compound & space group & system & method & result \\
\hline
alpha-cadmium(II) sulfate & Pmn2$_1$, no. 31 & - & r2SCAN meta-GGA & theoretical band gap 3.96 eV \\
ordered Ta$_{0.5}$Nb$_{0.5}$As$_2$ & Cm, no. 8 & uniaxial strain ∥ [001]: -3% & GAM & volume 17.6 Å³ per atom \\
Nb$_2$CuS$_5$O & P1, no. 1 & uniaxial strain ∥ [010]: +4.5% & DFT (PBEsol) & lowest optical phonon at the zone centre (negative if imaginary) 73.00 cm⁻¹ \\
TaVWRu & P4mm & -4.5% uniaxial strain along [110], other dimensions held & r2SCAN meta-GGA & lowest optical phonon at the zone centre (negative if imaginary) 121.1 cm⁻¹ \\